Bi substituting for Hf in HfGeO4 (space group C2/c) (1 in 4) was studied in LDA (remark: doubtful: it includes the strain energy of another functional's geometry), where its ΔE_sub equals 8.61 eV. Neutral interstitial C in PdY₄S₂ (space group No. 63) (28-atom host supercell, chemical potentials taken from the elemental phases) was studied in HSE06 (remark: doubtful: it includes the strain energy of another functional's geometry), where its formation enthalpy equals 0.18 eV. A (100)-oriented film of PtCo₂Mo (≈7 Å thick, Co → Ir substitution at the outermost Co sites) was studied in LDA, where its magnetic moment equals 0.22 μB/atom. The (100) surface of WTa₄C₅ (space group No. 12) (film 9.0 angstroms in thickness) was studied in PBEsol, where its DOS within ~0.2 eV of EF equals 0.414 states/eV per atom. A neutral vacant Sc site in BiZn₂ScO₆ (space group No. 146) (40-atom host supercell) was studied in r2SCAN50, where its calculated energy gap between occupied and unoccupied states equals 3.976 eV, its cell spin magnetic moment equals 3 Bohr magnetons and its largest single-site spin moment (m_max) equals 0.788 Bohr magnetons. Within HSE06, Sc₄PbBa₂O₉ (space group No. 166) is found to have a calculated E_gap of 4.26 eV. Within r2SCAN, the (112̄0) surface of ZnMg₅ (space group No. 187) (film 9.4 angstroms in thickness) (remark: doubtful) is found to have a DOS within ~0.2 eV of EF of 0.404 states/eV per atom. rhombohedral β-CuCNS was studied in HSE06, where its calculated maximum gap around the Fermi energy equals 3.418 eV and its calculated energy gap between occupied and unoccupied states equals 3.418 eV. When CuCNS (R3m) is measured, the optical gap is 3.6 eV (β, p-type, absorption edge at 345 nm, diffuse reflectance). The (010) surface of Sr2ZnGeN (space group P21/m) (9.4 Å film) was studied in OFR2, where its DOS within ~0.2 eV of EF equals 0.731 states/eV per atom. The (110) surface of In2PSb (space group I-42d) (4.4 Å film) was studied in HISS, where its ionization potential equals 5.69 eV. Within r2SCAN+SOC, Rh₄ThB₄ (space group No. 137) is found to have a DOS within ~0.4 eV of EF of 0.389 states/eV per atom. Mg₆Hg₃Se₄S₂Te₃ (space group No. 8) was studied in B3PW91 (remark: doubtful: it includes the strain energy of another functional's geometry), where its alloy formation enthalpy from the P3m1 parent compounds HgMg₂Se₂Te and HgMg₂S₂Te equals 0.134 meV per atom. Within PBEsol+DMFT, Cr substituting for Mn (site 1 of 5) in Mn14FeCo (space group P4/mmm) (1 in 28) is found to have a highest long-lived on-site d-electron moment in the paramagnetic (PM) phase of 0.662 Bohr magnetons and a max. instantaneous d moment of 2.152 Bohr magnetons. Ni₈N (space group No. 225) was studied in r2SCAN+rVV10, where its DOS within ~0.2 eV of EF equals 1.146 states/eV per atom, its DOS spin polarization near EF equals -49.84 % and its largest single-site spin moment (m_max) equals 0.826 Bohr magnetons. Within r2SCAN, a Zn dopant on an Ag site in AgMn₂Hf₃ (space group No. 123) (substitution level 1/4) is found to have a ΔE_sub of -0.23 eV. Within LDA, a W dopant on a Hf site (site 1 of 2) in Hf₄CaS₈ (space group No. 166) (substitution level 1/8) (remark: doubtful: it includes the strain energy of another functional's geometry) is found to have a ΔE_sub of 3.39 eV.